Simulation summary

formula; space group; system; method; remark; result
amorphous InGaZnO₄ cooled from the melt at 3 K/ps; -; "O atom (bonded to 1 In, 1 Ga and 2 Zn; 3.84 Å from the defect) at an O vacancy holding two H (charge 0; as two H on metals; the missing O was bonded to 3 Ga; nearest metals Ga at 1.6 Å, Ga at 2.1 Å, Ga at 2.8 Å, Ga at 2.9 Å and Zn at 3.3 Å)"; LAK on r²SCAN geometries; "such values missed their lab check; a learned potential made the glass; includes a lasting rearrangement of the glass"; quadrupole coupling C_Q of ¹⁷O -2.90 MHz
vacant O site with 2 N occupying 2 adjacent O sites, near the amorphous SiO₂/amorphous InGaZnO₄ interface; -; 1.2 Å into the amorphous InGaZnO4 from interface 2; DFT-HSE06; "one site in one model; the glass itself may hold the carrier; this method missed its lab check"; transition level above valence band of amorphous InGaZnO4 (+1/0) 0.92 eV
gas-phase reaction IrBr3 → IrBr2 + Br; -; -; a collision-limit estimate on PBE0-D3(BJ); "not checked against measurements; a ground state's spin is unsure; spin-orbit coupling is treated only roughly"; "log10 of an upper bound on the high-pressure rate constant in s⁻¹ (200 °C) -7.9; log10 of an upper bound on the high-pressure rate constant in s⁻¹ (300 °C) -3.8; log10 of an upper bound on the high-pressure rate constant in s⁻¹ (400 °C) -1.0"
gaseous Si(CH2Ph)(OMe)3; -; name: (benzyl)trimethoxysilane; binary-encounter-Bethe (BEB) theory on Hartree-Fock orbitals with an ωB97M-V threshold; not checked against measurements; "total electron-impact ionization cross section at 10 eV 0.458 Å²; total electron-impact ionization cross section at 12 eV 1.24 Å²; total electron-impact ionization cross section at 15 eV 3.45 Å²; total electron-impact ionization cross section at 20 eV 9.06 Å²; total electron-impact ionization cross section at 30 eV 18.5 Å²; total electron-impact ionization cross section at 50 eV 27.1 Å²"
methylated amorphous SiO2 (a model of SiOCH), with 2.8 Si-CH3 and 1.4 OH per nm²; -; reaction MoF6 → MoF5* + F* (opening one of the surface's Si-O bonds), 1.45 nm² cell, gas at 10 Pa; transition-state theory on rev-vdW-DF2//r²SCAN+rVV10; "this method missed its lab check on sticking probabilities; one patch of a glass that a learned potential made; the slab may have a lower form; with estimated vibrations"; log10 of the rate constant of the reaction from the adsorbed state in s⁻¹ (250 °C) 0.2
gas-phase reaction Rh(cod)Cp → Rh(cyclo[CH2CH2CHCHCH2CHCHCH]) + CpH; -; cod: 1,5-cyclooctadiene; PBE0-D3(BJ); -; "magnitude of the transition state's imaginary frequency 1482 cm-1; C-H distance in the transition state (breaking bond) 1.527 Å; Rh-C distance in the transition state (breaking bond) 2.863 Å; C-H distance in the transition state (forming bond) 1.337 Å"
Mg-doped rocksalt Al₀.₆₇Sc₀.₃₃N with 18.8% cation substitution and charge-compensating vacancies on 6.25% of the nitrogen sites; -; stress-free, one quasi-random Al23Sc16Mg9N45 cell; HSE06 on r²SCAN+rVV10 geometries; not checked against measurements; "highest filled level relative to the wurtzite phase's (aligned at the anions) 0.34 eV; lowest empty level relative to the wurtzite phase's (aligned at the anions) 0.00 eV"
C interstitial at the asymmetric 64° (8 9̄ 1 12)/(3 2 5̄ 1̄8) grain boundary in hcp Ru; -; site ranked 44 of 106 from the most stable by a learned potential, 0.8 solute atoms per nm²; DFT-r2SCAN; -; "shortest C-Ru distance 1.97 Å; Bader charge of the C solute -0.81 e; Voronoi volume of the C solute 9.3 Å³"
cyclo-C(CO)CCHCHCH_ads at the Pt(111) surface; -; -; rev-vdW-DF2; -; "shortest bond from adsorbate C to surface Pt 1.96 Å; O-C bond length within the adsorbate 1.20 Å; longest C-C bond length within the adsorbate 1.50 Å"
CH₃NH adsorbed on the Si-terminated TiSi(210) surface (b < c < a); -; -; r²SCAN+rVV10//rev-vdW-DF2; the same calculation in rev-vdW-DF2 missed its lab check; formation energy (against CH4(g), NH3(g) and H2(g)) 0.24 eV
NH₂/NH-terminated β-Si₃N₄(0001) (6.0 and 6.0 nm⁻², respectively); -; etch step (*N)2(*NH)SiF + H2O(g) → (*N)(*NH)SiF(OH) + *NH (H2O breaking the Si-N back bond (to *N)), 1.50 nm² cell; RPBE//r²SCAN+rVV10; not checked against measurements; "adsorption energy before reaction (negative if bound) -0.15 eV; reaction energy (from the separated reactants to the product) 0.79 eV; reaction energy (from the separated reactants to the product, at the best site found) 0.38 eV"
bare Ir(111) slab; -; N atom (bonded to 3 C, and to Ir of the surface) of intact adsorbed NMe3, coverage 0.98 per nm²; r²SCAN ΔSCF on r²SCAN+rVV10 geometries; not checked against measurements; "core-level N 1s binding-energy shift (relative to N bonded to 3 C in gaseous NMe3, after adding the adsorbate-free surface's work function) 0.82 eV; initial-state part of the N 1s shift (relative to N bonded to 3 C in gaseous NMe3, after adding the adsorbate-free surface's work function) 3.77 eV; final-state (screening) part of the N 1s shift (relative to N bonded to 3 C in gaseous NMe3, after adding the adsorbate-free surface's work function) -2.95 eV"
isolated system of one neutral iron atom and one neutral molybdenum atom; -; lowest electronic state found, relative to the separate atoms; scalar-relativistic r²SCAN; not checked against measurements; "interaction energy (0.6 Å apart) 978.8 eV; interaction energy (0.7 Å apart) 528.5 eV; interaction energy (0.8 Å apart) 291.3 eV; interaction energy (0.9 Å apart) 166.2 eV; interaction energy (1 Å apart) 96.91 eV; interaction energy (1.1 Å apart) 56.31 eV"
gas-phase dissociative electron attachment e⁻ + SiMe3(CH2Ph) → SiMe3⁻ + CH2Ph; -; -; PBE0-D3(BJ)//ωB97X-D3(BJ); not checked against measurements; thermochemical threshold energy at 0 K 2.56 eV
SiClF₃ adsorbate on the silicon-terminated (112) face of tetragonal-phase WSi₂; -; -; rev-vdW-DF2; -; "zero-point energy change on adsorption 0.02 eV; net Bader charge on the adsorbate -0.05 e; work function change on adsorption (one adsorbate per 1.24 nm²) 0.04 eV; highest harmonic wavenumber of the adsorbate 960 cm-1"
amorphous In-Ga-Zn oxide (In:Ga:Zn = 1:2:1); -; "O atom (bonded to 1 In, 2 Ga and 1 Zn; 2.86 Å from the defect) at an O vacancy holding one H (charge +1; as H on metal; the missing O was bonded to 1 In and 2 Ga; nearest metals Ga at 1.9 Å, In at 2.0 Å, Ga at 2.9 Å, In at 3.1 Å and Zn at 3.3 Å)"; LAK on r²SCAN geometries; "such values missed their lab check; a learned potential made the glass; includes a lasting rearrangement of the glass"; quadrupole coupling C_Q of ¹⁷O 2.33 MHz
phosphosilicate glass (P/Si molar ratio 0.125, simulated as Si₃₂P₄O₇₄); -; reaction P-O + H2O → P-OH + H-O of one molecule with one P-O bond, at one 1.59 Å bond picked as typical, with the attacked P bonded to 4 O, and the leaving O to 2 P at an angle of 133° to the bond; transition-state theory on r²SCAN+rVV10; "not checked against measurements; the glass is a bond-switching model; the highest of 2 saddles; the H passes by way of another atom; a higher saddle may lie on the way; no tunnelling or back reaction"; log10 of the prefactor in s⁻¹ (including the zero-point term, 900 °C) 11.9
amorphous In-Ga-Zn-O (In:Ga:Zn = 1:3:2); -; Ga atom (bonded to 4 O at 1.83 to 1.91 Å), defect-free, quenched sample 1; r²SCAN with semicore states; "such values missed their lab check; a learned potential made the glass"; quadrupole coupling C_Q of ⁷¹Ga -16.9 MHz
Cu self-diffusion along the Σ11 (113)[1-10] symmetric tilt grain boundary in fcc Cu; -; -; RPBE; the same calculation in r2SCAN missed its lab check; "activation energy including any defect formation (along [1-10]) 1.08 eV; activation energy including any defect formation (along [33-2]) 1.49 eV; activation energy in the easiest direction minus the bulk's -0.61 eV"
bare Mo(110); -; "reaction [O]* + Ru(tmm)(CO)3 → [O]Ru(tmm)(CO)2* + CO (Ru(tmm)(CO)3 = tricarbonyl(trimethylenemethane)ruthenium) at a full inhibitor layer of acetic acid (bound by AcOH → C2H3O* + O* + ½ H2; 3.9 per nm²), 1.54 nm² cell, gas at 10 Pa"; transition-state theory on r²SCAN+rVV10; "not checked against measurements; from a constrained structure, not a true saddle; the separated products may be too high; the top may be a constrained point on the way into the layer; with estimated vibrations"; "log10 of the net rate per site in s⁻¹, ignoring competing reactions (150 °C) -12.3; log10 of the net rate per site in s⁻¹, ignoring competing reactions (250 °C) -10.5; log10 of the net rate per site in s⁻¹, ignoring competing reactions (350 °C) -9.2"
thermal ALD of rhodium on (211)-oriented rhodium by sequential exposure to Rh(C₂H₄)₂(acetylacetonate) and NH₃; -; doses: 10 Pa for 2 s then 100 Pa for 10 s, with 5 s purges, acac: acetylacetonate; a mean-field microkinetic model on r²SCAN+rVV10//rev-vdW-DF2 (worse than guessing on published processes); "this model missed its lab check; every site acts as a step edge in the model; the model has no sink for the precursor's carbon, so any that stays limits growth; saturation is unsure, as dense layers rebuild the surface; the slab's lower magnetic state isn't used; no growth of Rh, with solid C favoured; that may be false, as this functional puts deposition too far uphill"; "net Rh growth per cycle (100 °C) 0.00 atoms/nm²; net Rh growth per cycle (200 °C) 0.00 atoms/nm²"
borosilicate glass (Si₃₀B₈O₇₂ model, Si:B = 15:4); -; reaction B-O + HF → B-F + H-O of one molecule with one B-O bond, mean over 3 typical bonds; rev-vdW-DF2 on r²SCAN+rVV10 geometries; "the same calculation in r2SCAN+rVV10 missed its lab check on reaction energies; the glass is a bond-switching model; at some sites the attacked bond doesn't fully break"; reaction energy (from the free gas and the empty glass, negative if favourable) -0.25 eV
otherwise bromine-covered silicon (001)-(2×1) surface; -; reaction SiH2Cl2(g) → SiHCl2* + H* (dissociative adsorption) at the two atoms of one dimer (bare Si and bare Si), 2.36 nm² cell; transition-state theory on HSE06-D3(BJ)//r²SCAN+rVV10 with a ωB97M-V cluster correction; r2SCAN+rVV10 missed its lab check on barriers; "log10 of the rate constant of crossing the barrier in s⁻¹ (from the adsorbed state, 800 °C) 9.6; log10 of the rate constant of crossing the barrier in s⁻¹ (from the adsorbed state, 1000 °C) 10.0"
Ta₄N₃ (tantalum nitride); No. 139; Mo(Ta), an ordered alloy, the lowest of the inequivalent sites; DFT-r2SCAN; not checked against measurements; solution energy (against bulk Mo and bulk Ta) 1.13 eV